First-principles data

1. Ge1 Hf2 N4 [I$\bar{4}$2d], +1.2% [001] uniaxial strain: DD-RSH-CAM calculated minimum direct band gap 3.178 eV